Relaxed structures from a DFT study of an Al vacancy near the interface of SiO2 on the polar faces of Al0.25Ga0.75N

They can include metastable forms and reference structures, such as a clean host or a free molecule. Learned potentials proposed many of the starting structures, and made any amorphous part.

A periodic cell (Al19Ga59H6N75O73Si33, charge +1), relaxed in r2SCAN:
265
Lattice="11.4786 0 0 -0.4415 11.4701 0 0.8757 -0.6175 24.9292" pbc="T T T"
N 8.527 7.19 0.513
N 2.338 8.852 0.452
N 4.665 11.087 0.588
N 9.447 4.175 0.693
N 6.276 4.914 0.749
N 3.331 5.734 0.732
N 0.197 6.462 0.717
N 5.455 7.957 0.696
N 1.924 0.439 0.872
N 10.421 1.148 0.936
N 7.27 1.933 0.866
N 4.174 2.719 0.946
N 1.075 3.414 0.86
N 10.797 9.581 0.852
N 7.834 10.352 0.863
Ga 10.337 7.731 1.238
Ga 4.131 9.325 1.211
Ga 6.837 0.113 1.334
Ga 3.787 0.873 1.301
Ga 11.197 4.719 1.348
Ga 8.069 5.417 1.255
Ga 1.959 7.051 1.268
Ga 7.258 8.54 1.308
Al 1.097 10.087 1.274
Ga 9.063 2.411 1.405
Ga 2.828 3.993 1.432
Al 5.058 6.195 1.377
Al 9.538 10.875 1.446
Al 0.64 1.677 1.465
Ga 5.949 3.193 1.495
N 8.088 5.473 3.249
N 10.339 7.75 3.225
N 4.159 9.259 3.226
N 1.156 10.011 3.201
N 6.834 0.126 3.292
N 3.771 0.891 3.284
N 0.684 1.671 3.336
N 11.227 4.719 3.3
N 5.055 6.247 3.283
N 2.025 7.041 3.262
N 7.217 8.512 3.265
N 9.514 10.821 3.324
N 9.035 2.436 3.357
N 5.956 3.237 3.413
N 2.857 4.025 3.372
Ga 2.003 0.347 3.88
Ga 10.384 1.153 3.935
Ga 4.171 2.684 3.947
Ga 9.451 4.243 3.928
Al 6.372 5.007 3.914
Al 3.31 5.778 3.907
Ga 0.226 6.51 3.885
Ga 8.581 7.245 3.88
Al 5.477 8.017 3.852
Al 2.433 8.787 3.874
Ga 10.85 9.527 3.876
Ga 7.723 10.312 3.891
Ga 4.629 11.065 3.884
Ga 7.265 1.913 3.951
Ga 1.083 3.463 3.958
N 2.001 0.35 5.843
N 6.383 5.014 5.817
N 3.285 5.789 5.819
N 8.611 7.27 5.839
N 5.478 8.063 5.775
N 2.469 8.767 5.809
N 10.862 9.54 5.842
N 10.388 1.148 5.881
N 7.255 1.893 5.893
N 4.169 2.687 5.9
N 1.052 3.474 5.901
N 9.511 4.261 5.884
N 0.266 6.484 5.875
N 7.699 10.359 5.857
N 4.667 11.072 5.85
Al 6.833 0.14 6.434
Ga 9.045 2.446 6.435
Al 2.002 7.023 6.448
Ga 7.271 8.543 6.416
Al 4.2 9.326 6.377
Ga 9.512 10.809 6.44
Ga 3.757 0.874 6.469
Ga 0.695 1.645 6.476
Ga 5.956 3.23 6.481
Ga 2.835 3.997 6.466
Al 11.251 4.74 6.477
Ga 8.138 5.498 6.514
Ga 5.057 6.273 6.48
Ga 10.386 7.768 6.474
Ga 1.147 10.042 6.501
N 6.847 0.177 8.339
N 4.267 9.359 8.274
N 3.724 0.917 8.444
N 0.742 1.582 8.431
N 9.046 2.444 8.359
N 5.92 3.283 8.447
N 2.86 3.954 8.412
N 11.26 4.727 8.378
N 2.035 7.012 8.377
N 10.374 7.794 8.435
N 7.259 8.521 8.372
N 9.535 10.791 8.396
N 8.082 5.482 8.482
N 5.097 6.304 8.502
N 1.208 10.065 8.521
Ga 10.381 1.158 8.904
Al 4.172 2.712 8.93
Al 5.522 8.115 8.885
Ga 7.719 10.32 8.914
Ga 7.28 1.979 9.001
Ga 1.083 3.41 9.043
Ga 9.479 4.218 9.023
Ga 0.237 6.522 9.005
Ga 2.591 8.774 9
Ga 4.66 11.136 8.991
Al 2.03 0.36 9.12
Al 6.356 5.014 9.144
Ga 3.322 5.699 9.098
Ga 8.599 7.271 9.081
Ga 10.894 9.548 9.103
N 10.333 1.166 10.807
N 4.138 2.695 10.756
N 5.472 8.342 10.774
N 7.654 10.326 10.846
N 9.473 4.147 10.941
N 0.275 6.592 10.948
N 3.175 8.237 10.91
N 7.311 1.958 10.962
N 0.969 3.305 10.997
N 8.59 7.271 11.026
N 2.056 0.409 11.084
N 6.319 4.97 11.144
N 3.187 5.522 11.128
N 10.837 9.626 11.102
Ga 9.406 10.872 11.282
Ga 6.748 0.159 11.449
Ga 3.989 0.903 11.411
N 4.375 7.979 11.38
Al 0.545 1.556 11.543
Al 9.073 2.393 11.548
Ga 11.235 4.723 11.541
Al 1.995 6.862 11.479
Ga 5.853 3.073 11.574
Ga 7.288 8.566 11.631
Ga 2.747 3.708 11.691
Ga 8.191 5.448 11.672
Ga 10.371 7.797 11.789
Ga 4.859 5.916 12.033
Ga 0.784 10.468 12.172
O 5.082 1.986 13.005
O 11.628 0.509 13.054
O 6.848 -0.115 13.202
O 9.441 1.989 13.195
H 2.72 3.515 13.201
O 11.412 5.162 13.287
H 10.443 7.883 13.313
O 1.736 9.439 13.299
O 8.709 5.226 13.377
O 7.383 8.851 13.407
O 4.974 5.928 13.815
Si 10.233 0.845 13.995
O 8.88 10.942 14.036
Si 7.298 10.325 14.057
Si 10.09 5.199 14.209
O 3.234 7.703 14.543
Si 5.161 2.278 14.621
Si 2.645 9.214 14.642
O 6.359 3.392 14.725
O 3.895 10.255 14.663
O 3.707 2.779 15.114
Si 4.032 6.379 15.063
O 10.133 3.898 15.16
O 10.083 6.48 15.222
O 2.867 5.263 15.295
O 10.744 1.359 15.426
O 5.508 0.993 15.515
O 6.491 10.262 15.47
O 1.126 3.204 15.683
Si 4.991 10.863 15.718
Si 2.643 3.751 15.845
O 7.682 5.581 15.852
Si 11.046 2.875 15.982
Si 7.048 4.077 16.033
O 1.805 9.372 15.996
Si 8.881 6.628 16.282
O 4.893 6.616 16.447
O 8.536 8.219 16.453
O 10.813 9.604 16.633
O 8.064 3.007 16.686
O 5.824 4.27 17.082
O 4.469 10.515 17.206
Si 0.816 9.32 17.262
Si 9.348 9.356 17.292
O 2.937 3.738 17.408
O 10.54 2.947 17.529
O 8.465 10.704 17.488
Si 5.482 5.723 17.716
O 9.371 6.153 17.749
Si 8.977 2.904 18.03
O 0.898 7.87 18.005
O 1.242 10.49 18.319
O 6.833 6.21 18.517
Si 8.271 -0.03 18.813
O 8.704 1.518 18.787
Si 3.022 4.541 18.79
O 4.313 5.527 18.805
O 9.72 8.893 18.805
Si 4.684 10.979 18.75
O 6.687 -0.16 18.884
Si 8.351 5.716 18.932
O 4.309 0.888 19.029
O 8.52 4.101 19.036
O 1.714 5.474 18.976
Si 1.287 6.994 19.326
O 4.239 9.751 19.728
Si 1.497 -0.454 19.855
O 3.188 3.355 19.855
O 2.56 7.7 20.026
O 1.998 1.061 20.114
Si 3.464 1.785 20.1
Si 9.745 9.815 20.15
O 8.412 10.716 20.147
O 10.975 10.859 20.23
O 8.833 6.403 20.306
O 11.501 6.859 20.34
Si 3.145 9.047 20.702
O 1.913 10.087 20.861
Si 10.086 7.096 21.066
O 9.841 8.686 21.284
O 4.347 1.847 21.451
O 5.833 -0.257 22.059
O 3.633 8.651 22.209
Si 5.279 1.159 22.557
O 10.079 6.463 22.583
O 5.372 4.194 23.241
O 6.155 8.652 23.16
O 6.474 1.949 23.329
O 11.507 4.298 23.281
O 1.564 7.334 23.268
O 10.24 1.923 23.399
O 8.81 4.106 23.397
O 2.779 4.715 23.359
O 7.411 6.26 23.418
O 1.593 0.893 23.5
Si 2.728 8.388 23.549
Ga 6.059 10.395 23.509
O 8.247 -0.548 23.58
O 4.7 6.624 23.551
O 8.736 8.339 23.623
O 10.382 10.349 23.616
O 4.178 0.662 23.724
Ga 7.046 3.723 23.716
Ga 1.217 5.588 23.683
Si 8.963 6.752 23.712
O 2.054 9.877 23.698
Si 10.245 3.472 23.801
Si 6.17 7.255 23.846
Ga 11.328 0.596 23.875
Si 4.232 5.088 23.856
Si 2.764 -0.037 24.038
Si 8.909 9.872 24.015
H 8.118 1.292 24.769
H 1.979 2.787 24.763
H 11.615 9.054 24.759
H 5.136 2.144 24.859

A periodic cell (Al19Ga59H6N75O73Si33, charge +2, net moment 1 μB), relaxed in r2SCAN:
265
Lattice="11.4786 0 0 -0.4415 11.4701 0 0.8757 -0.6175 24.9292" pbc="T T T"
N 8.518 7.179 0.514
N 2.328 8.843 0.463
N 4.658 11.076 0.594
N 9.437 4.165 0.705
N 3.322 5.725 0.739
N 0.187 6.453 0.727
N 5.446 7.946 0.704
N 6.268 4.904 0.76
N 1.913 0.429 0.884
N 10.409 1.137 0.947
N 7.262 1.92 0.878
N 1.064 3.404 0.866
N 10.783 9.569 0.866
N 7.824 10.339 0.87
N 4.166 2.709 0.952
Ga 10.323 7.72 1.242
Ga 4.123 9.316 1.212
Ga 6.828 0.099 1.339
Ga 3.779 0.862 1.296
Ga 8.059 5.41 1.259
Ga 1.95 7.041 1.27
Ga 7.25 8.528 1.309
Al 1.084 10.077 1.276
Ga 9.054 2.4 1.412
Ga 2.819 3.982 1.43
Ga 11.187 4.709 1.351
Al 5.05 6.184 1.38
Al 0.628 1.667 1.468
Ga 5.941 3.182 1.499
Al 9.525 10.864 1.454
N 10.325 7.738 3.24
N 4.152 9.246 3.238
N 1.144 9.999 3.21
N 6.829 0.109 3.305
N 3.767 0.878 3.287
N 0.671 1.661 3.343
N 11.219 4.709 3.308
N 8.082 5.464 3.263
N 5.049 6.232 3.293
N 2.016 7.028 3.271
N 7.209 8.499 3.274
N 9.499 10.809 3.339
N 9.027 2.424 3.371
N 5.951 3.222 3.421
N 2.849 4.011 3.375
Ga 1.996 0.34 3.867
Ga 10.374 1.14 3.94
Ga 4.164 2.672 3.941
Ga 9.444 4.232 3.93
Al 6.366 4.991 3.916
Al 3.302 5.762 3.902
Ga 0.216 6.498 3.882
Ga 8.567 7.236 3.894
Al 5.471 8.002 3.852
Al 2.424 8.776 3.871
Ga 10.837 9.515 3.877
Ga 7.712 10.291 3.904
Ga 4.623 11.052 3.888
Ga 7.258 1.895 3.954
Ga 1.075 3.453 3.956
N 1.994 0.346 5.832
N 6.383 4.99 5.83
N 3.278 5.77 5.822
N 5.474 8.038 5.787
N 2.459 8.758 5.814
N 10.379 1.131 5.898
N 7.252 1.871 5.901
N 4.165 2.675 5.899
N 1.045 3.465 5.905
N 9.508 4.249 5.895
N 0.257 6.474 5.883
N 8.593 7.264 5.872
N 10.846 9.529 5.855
N 7.689 10.328 5.887
N 4.664 11.056 5.865
Al 6.834 0.121 6.448
Ga 9.035 2.435 6.435
Al 1.995 7.008 6.43
Al 4.198 9.305 6.368
Ga 3.748 0.865 6.462
Ga 0.692 1.637 6.467
Ga 5.952 3.201 6.481
Ga 2.831 3.976 6.461
Al 11.248 4.729 6.479
Ga 8.137 5.482 6.517
Ga 5.05 6.245 6.467
Ga 10.378 7.753 6.475
Ga 7.244 8.523 6.456
Ga 1.134 10.047 6.469
Ga 9.497 10.795 6.452
N 4.261 9.315 8.265
N 6.856 0.145 8.359
N 3.718 0.904 8.431
N 0.744 1.579 8.429
N 9.037 2.437 8.365
N 2.859 3.925 8.415
N 11.265 4.724 8.392
N 2.037 7 8.371
N 9.518 10.778 8.432
N 5.927 3.242 8.456
N 8.091 5.471 8.494
N 5.088 6.242 8.509
N 10.367 7.778 8.45
N 7.195 8.49 8.475
N 1.19 10.088 8.501
Ga 10.386 1.169 8.88
Al 4.176 2.68 8.935
Al 5.438 8.039 8.919
Ga 2.543 8.792 8.905
Ga 4.641 11.096 8.943
Ga 7.283 1.941 9.02
Ga 1.084 3.399 9.044
Ga 9.487 4.203 9.025
Ga 0.249 6.516 9.007
Ga 7.7 10.295 8.955
Al 2.038 0.374 9.123
Al 6.372 4.967 9.125
Ga 3.302 5.66 9.088
Ga 8.59 7.256 9.09
Ga 10.898 9.534 9.075
N 10.365 1.21 10.789
N 4.147 2.716 10.771
N 4.542 7.874 10.767
N 3.324 8.161 10.77
N 5.154 -0.162 10.878
N 7.754 10.305 10.924
N 7.346 1.949 10.999
N 0.988 3.319 11.009
N 9.506 4.142 10.951
N 0.357 6.608 10.96
N 2.034 0.444 11.117
N 6.365 4.945 11.104
N 3.203 5.538 11.136
N 8.664 7.232 11.051
N 10.894 9.612 11.081
Ga 9.525 10.915 11.201
Ga 11.262 4.728 11.543
Ga 6.909 0.157 11.601
Ga 3.847 1.032 11.614
Al 0.547 1.579 11.568
Al 9.101 2.396 11.577
Ga 5.87 3.061 11.571
Al 2.056 6.878 11.576
Ga 2.756 3.753 11.705
Ga 8.206 5.404 11.675
Ga 10.514 7.776 11.794
Ga 4.94 6.01 11.888
Ga 7.79 8.652 11.863
Ga 0.798 10.473 12.175
O 5.035 1.917 13.019
O 11.609 0.452 13.057
O 9.448 1.907 13.209
H 2.723 3.447 13.198
O 1.808 9.364 13.188
O 11.406 5.217 13.276
H 10.427 7.941 13.315
O 6.989 -0.062 13.352
O 8.701 5.206 13.38
O 7.439 8.865 13.568
O 5.049 6.021 13.685
Si 10.257 0.812 14.065
Si 10.086 5.208 14.208
Si 7.358 10.356 14.244
O 8.934 10.918 14.286
O 3.257 7.68 14.445
Si 5.14 2.244 14.641
Si 2.665 9.182 14.598
O 6.326 3.375 14.704
O 3.893 10.247 14.654
Si 4.108 6.38 14.967
O 3.678 2.727 15.117
O 10.139 3.894 15.13
O 2.965 5.24 15.175
O 10.072 6.496 15.202
O 10.834 1.39 15.439
O 5.499 0.973 15.543
O 6.452 10.225 15.581
O 1.133 3.293 15.674
Si 2.667 3.777 15.819
O 7.682 5.578 15.822
Si 4.951 10.845 15.764
O 1.789 9.321 15.926
Si 11.07 2.915 15.988
Si 7.041 4.074 16.006
Si 8.872 6.634 16.271
O 4.937 6.625 16.364
O 8.538 8.227 16.439
O 8.064 3.008 16.649
O 10.837 9.581 16.615
O 5.821 4.282 17.053
Si 0.84 9.295 17.238
O 4.383 10.502 17.229
Si 9.372 9.354 17.279
O 2.959 3.809 17.375
O 10.533 2.986 17.522
O 8.513 10.718 17.459
Si 5.495 5.75 17.669
O 9.376 6.15 17.727
Si 8.964 2.916 18.008
O 0.929 7.851 17.986
O 1.283 10.47 18.282
O 6.843 6.236 18.469
O 6.708 -0.214 18.811
Si 8.289 -0.032 18.78
O 8.688 1.525 18.752
Si 3.051 4.573 18.779
O 4.321 5.588 18.756
O 9.729 8.886 18.791
Si 4.693 10.96 18.766
Si 8.349 5.728 18.912
O 8.493 4.11 19.008
O 1.73 5.474 19.005
O 4.364 0.888 19.061
Si 1.292 6.997 19.333
Si 1.523 -0.446 19.814
O 3.256 3.367 19.814
O 4.271 9.735 19.751
O 2.009 1.081 20.044
O 2.55 7.718 20.041
Si 3.482 1.795 20.092
Si 9.76 9.819 20.13
O 8.434 10.731 20.119
O 11.001 10.852 20.184
O 8.827 6.413 20.285
O 11.491 6.867 20.326
Si 3.152 9.058 20.716
O 1.943 10.129 20.847
Si 10.078 7.103 21.057
O 9.84 8.695 21.273
O 4.307 1.848 21.48
O 5.828 -0.25 22.054
O 3.623 8.661 22.227
Si 5.26 1.155 22.566
O 10.063 6.459 22.569
O 5.368 4.197 23.242
O 6.147 8.648 23.167
O 6.451 1.946 23.346
O 11.494 4.292 23.294
O 1.556 7.322 23.274
O 10.226 1.914 23.412
O 8.801 4.104 23.409
O 2.77 4.703 23.368
O 7.399 6.253 23.422
O 1.583 0.887 23.513
Ga 6.052 10.392 23.503
O 8.239 -0.554 23.589
O 4.684 6.623 23.56
O 8.729 8.33 23.624
Si 2.715 8.38 23.559
O 10.375 10.339 23.627
O 4.172 0.633 23.737
Ga 7.036 3.718 23.72
Ga 1.208 5.579 23.688
Si 8.954 6.742 23.707
O 2.026 9.863 23.716
Si 10.234 3.464 23.81
Si 6.158 7.249 23.849
Ga 11.316 0.587 23.882
Si 4.222 5.083 23.86
Si 2.75 -0.05 24.047
Si 8.9 9.862 24.019
H 8.111 1.278 24.781
H 1.967 2.776 24.769
H 11.599 9.045 24.773
H 5.138 2.135 24.865

A periodic cell (Al19Ga59H6N75O73Si33, charge +2, net moment 1 μB), relaxed in r2SCAN:
265
Lattice="11.4786 0 0 -0.4415 11.4701 0 0.8757 -0.6175 24.9292" pbc="T T T"
N 8.533 7.171 0.512
N 2.349 8.832 0.461
N 4.676 11.071 0.58
N 9.457 4.159 0.691
N 3.345 5.718 0.728
N 0.207 6.444 0.712
N 5.463 7.944 0.693
N 6.288 4.899 0.754
N 10.801 9.563 0.846
N 1.936 0.431 0.88
N 10.433 1.138 0.928
N 7.28 1.918 0.867
N 4.189 2.705 0.949
N 1.091 3.403 0.852
N 7.84 10.343 0.861
Ga 10.344 7.713 1.222
Ga 4.144 9.313 1.203
Ga 6.843 0.099 1.327
Ga 3.803 0.859 1.288
Ga 11.208 4.701 1.335
Ga 8.08 5.401 1.251
Ga 1.97 7.029 1.258
Ga 7.269 8.529 1.294
Al 1.102 10.077 1.254
Ga 9.073 2.395 1.396
Ga 2.843 3.979 1.425
Al 5.071 6.181 1.37
Al 9.548 10.865 1.431
Al 0.65 1.669 1.453
Ga 5.963 3.179 1.498
N 10.348 7.733 3.214
N 4.176 9.245 3.227
N 1.168 10.003 3.184
N 6.847 0.11 3.293
N 3.798 0.878 3.283
N 0.7 1.666 3.326
N 11.241 4.701 3.292
N 8.103 5.459 3.251
N 5.075 6.232 3.283
N 2.039 7.02 3.254
N 7.234 8.501 3.254
N 9.527 10.815 3.311
N 9.046 2.421 3.355
N 5.974 3.22 3.422
N 2.879 4.01 3.371
Ga 2.024 0.343 3.848
Al 5.501 8.004 3.834
Al 2.441 8.773 3.842
Ga 10.861 9.514 3.841
Ga 10.403 1.145 3.915
Ga 7.28 1.892 3.948
Ga 4.188 2.67 3.942
Ga 1.104 3.455 3.944
Ga 9.465 4.228 3.914
Al 6.39 4.991 3.908
Al 3.33 5.764 3.895
Ga 0.235 6.493 3.86
Ga 8.591 7.235 3.869
Ga 7.741 10.296 3.873
Ga 4.648 11.047 3.882
N 2.036 0.363 5.815
N 6.408 4.992 5.824
N 3.316 5.777 5.819
N 8.618 7.264 5.84
N 5.514 8.047 5.764
N 2.464 8.752 5.768
N 10.873 9.53 5.804
N 7.73 10.344 5.843
N 10.419 1.148 5.868
N 7.273 1.865 5.903
N 4.193 2.674 5.914
N 1.084 3.473 5.893
N 9.528 4.246 5.878
N 0.272 6.465 5.854
N 4.693 11.04 5.875
Al 4.195 9.274 6.332
Al 6.875 0.105 6.438
Ga 9.065 2.431 6.419
Al 2.005 7.008 6.4
Ga 10.401 7.76 6.437
Ga 7.294 8.55 6.426
Ga 1.152 10.057 6.427
Ga 9.54 10.807 6.404
Ga 3.788 0.86 6.458
Ga 0.728 1.647 6.451
Ga 5.982 3.207 6.476
Ga 2.862 3.988 6.464
Al 11.269 4.721 6.454
Ga 8.165 5.489 6.501
Ga 5.094 6.268 6.453
N 4.212 9.237 8.215
N 9.057 2.425 8.348
N 2.023 6.991 8.324
N 9.598 10.812 8.35
N 6.903 0.109 8.365
N 0.805 1.607 8.418
N 2.908 3.959 8.435
N 11.276 4.692 8.364
N 10.388 7.788 8.4
N 7.28 8.554 8.419
N 1.197 10.137 8.413
N 3.803 0.885 8.482
N 5.956 3.254 8.466
N 8.114 5.478 8.481
N 5.156 6.301 8.517
Ga 4.68 10.991 8.845
Ga 10.434 1.169 8.874
Al 4.213 2.693 8.942
Al 5.524 8.109 8.881
Ga 2.478 8.788 8.906
Ga 7.303 1.919 8.976
Ga 1.118 3.415 9.043
Ga 9.497 4.193 9.005
Ga 3.362 5.748 9.02
Ga 0.228 6.492 8.953
Ga 10.921 9.555 9.031
Ga 7.86 10.334 8.996
Al 2.082 0.386 9.078
Al 6.4 4.99 9.118
Ga 8.619 7.275 9.066
N 5.697 9.055 10.666
N 5.366 10.261 10.65
N 10.421 1.26 10.752
N 4.165 2.787 10.792
N 2.314 8.714 10.843
N 9.482 4.131 10.932
N 0.26 6.507 10.899
N 7.33 1.878 10.959
N 1.053 3.326 11.048
N 8.618 7.277 11.017
N 11.035 9.574 10.997
N 8.088 10.385 10.967
N 2.105 0.436 11.148
N 6.379 4.918 11.136
N 3.301 5.791 11.072
Al 1.95 6.989 11.348
Al 9.106 2.381 11.533
Ga 5.928 3.013 11.538
Ga 11.232 4.709 11.541
Ga 9.82 10.962 11.46
Ga 7.142 0.081 11.596
Al 0.553 1.549 11.603
Ga 2.758 3.967 11.643
Ga 8.24 5.458 11.653
Ga 10.45 7.794 11.729
Ga 7.543 8.695 11.727
Ga 3.611 1.348 11.846
Ga 1.284 10.066 11.796
Ga 4.947 5.764 12.063
O 11.356 0.463 12.988
O 4.961 1.854 13.054
O 9.234 1.924 13.2
H 2.988 3.834 13.155
O 6.852 -0.124 13.323
O 11.386 5.167 13.281
H 10.468 7.913 13.254
O 8.681 5.245 13.366
O 7.404 8.864 13.505
O 1.664 9.612 13.484
O 5.021 6.052 13.795
Si 10.104 0.86 14.053
Si 10.061 5.231 14.2
Si 7.281 10.317 14.221
O 8.808 10.963 14.322
O 3.236 7.759 14.53
Si 5.093 2.247 14.691
O 6.273 3.384 14.684
Si 2.627 9.265 14.721
O 3.874 10.31 14.724
O 3.614 2.756 15.088
O 10.076 3.928 15.14
Si 4.04 6.452 15.058
O 10.052 6.519 15.196
O 2.923 5.28 15.252
O 10.757 1.438 15.395
O 5.488 1.011 15.613
O 6.42 10.226 15.59
O 1.085 3.32 15.678
O 7.655 5.596 15.812
Si 4.942 10.87 15.817
Si 2.618 3.8 15.851
Si 11.015 2.941 15.978
Si 7.008 4.097 15.99
O 1.863 9.336 16.119
Si 8.854 6.65 16.268
O 4.89 6.676 16.439
O 8.529 8.24 16.461
O 8.011 3.019 16.647
O 10.832 9.6 16.655
O 5.775 4.309 17.021
Si 0.815 9.316 17.33
Si 9.36 9.37 17.302
O 4.387 10.525 17.282
O 2.93 3.773 17.403
O 10.49 2.996 17.515
O 8.478 10.719 17.491
Si 5.465 5.756 17.699
O 9.347 6.146 17.723
Si 8.923 2.92 18.002
O 0.874 7.863 18.063
O 1.222 10.492 18.384
O 6.818 6.231 18.488
Si 8.266 -0.024 18.811
O 8.664 1.533 18.756
Si 3.021 4.553 18.805
O 4.305 5.549 18.791
O 9.72 8.912 18.82
Si 4.674 10.974 18.818
O 6.684 -0.184 18.877
Si 8.329 5.726 18.915
O 8.457 4.109 19.009
O 1.711 5.473 19.011
O 4.319 0.889 19.107
Si 1.278 6.99 19.373
O 4.25 9.737 19.784
Si 1.49 -0.445 19.918
O 3.201 3.359 19.853
O 2.547 7.702 20.076
O 1.989 1.075 20.162
Si 3.456 1.796 20.151
Si 9.735 9.824 20.172
O 8.415 10.744 20.151
O 8.819 6.402 20.288
O 10.972 10.855 20.302
O 11.489 6.847 20.375
Si 3.142 9.047 20.747
O 1.927 10.105 20.915
Si 10.063 7.09 21.07
O 9.803 8.677 21.293
O 4.325 1.877 21.51
O 5.846 -0.242 22.043
O 3.644 8.656 22.248
Si 5.282 1.157 22.574
O 10.063 6.442 22.578
O 5.388 4.189 23.232
O 6.165 8.639 23.15
O 11.514 4.282 23.276
O 1.572 7.315 23.273
O 6.474 1.939 23.359
O 10.245 1.907 23.396
O 8.818 4.095 23.401
O 2.79 4.693 23.358
O 7.409 6.241 23.42
O 1.606 0.874 23.498
Ga 6.067 10.384 23.485
O 8.255 -0.563 23.572
O 4.7 6.614 23.552
O 8.735 8.319 23.639
Si 2.732 8.367 23.572
O 10.389 10.331 23.62
O 4.196 0.618 23.738
Ga 7.056 3.715 23.718
Ga 1.227 5.568 23.674
Si 8.96 6.731 23.714
O 2.04 9.85 23.739
Si 10.253 3.456 23.795
Si 4.242 5.074 23.849
Si 6.171 7.244 23.839
Ga 11.338 0.581 23.863
Si 2.771 -0.058 24.045
Si 8.913 9.856 24.012
H 8.121 1.28 24.77
H 1.999 2.778 24.755
H 11.617 9.037 24.754
H 5.165 2.135 24.863
